Calculated properties

When GeSeBr (C2/m) is calculated with r²SCAN+rVV10, the electron mass (along b) is 0.19 m_e, the electron mass (at 4° from a) is 1.0 m_e and the electron mass (at 4° from the normal to the ab plane) is 4.8 m_e.
We ran r²SCAN+rVV10 on Rb₂AgNp₃S₈ (P1) and found that its nearest neighbours (Ag–S) is 2.58 Å, its nearest neighbours (Np–S) is 2.59 Å and its nearest neighbours (Rb–S) is 3.25 Å.
When GaPOSe₃ (P1) is calculated with DFT-HSE06, the calculated least direct gap is 3.17 eV and the calculated band gap with spin-orbit coupling is 2.98 eV.
We ran r²SCAN+rVV10 on YbBr₂ (Pbcn) and found that its gap slope with pressure is 97.4 meV/GPa, its calculated gap slope with log volume is -2.92 eV, its calculated least direct gap slope with log volume is -2.92 eV and its hydrostatic bulk modulus is 30.0 GPa.
We ran r²SCAN+rVV10 on Na₃PaU₂Te₆ (C2/m) and found that its formation energy is -1.12 eV/atom.
We ran r²SCAN+rVV10 on EuAl2Se4 (Cccm) and found that its bulk modulus is 38 GPa.
We ran r²SCAN+U shifted to the HSE06 gap on Na₃Co₅O₁₀ (Cm) and found that its calculated onset above band gap is 0.00 eV, its onset of direct absorption at 10 per μm is 2.75 eV, its direct absorption at 589 nm is 0.00 per μm and its efficiency of an ideal solar cell 0.5 μm thick by direct absorption is 8.6 %.
We ran DFT-r2SCAN on La₃YGe₂C (Immm) and found that its mean Bader charge (La) is 1.49 e, its mean Bader charge (Y) is 1.66 e, its mean Bader charge (Ge) is -2.05 e and its mean Bader charge (C) is -2.04 e.